We ran ωB97M-V/SMD//B3LYP-D4 with no outer waters on the aqueous species Fe(C7H5O2)(H2O)5²⁺ (octahedral, sextet, ligand bound by 1 carboxyl O; ligand, in any protonation state: benzoate) and found that its q_IAO(Fe) is 1.97 e, its intrinsic atomic orbital charge on the benzoate ligand is -0.58 e, its IAO group charge averaged over the water ligands is 0.12 e, its IAO charge on the most positive H is 0.452 e and its net spin population (α − β) on Fe is 4.37.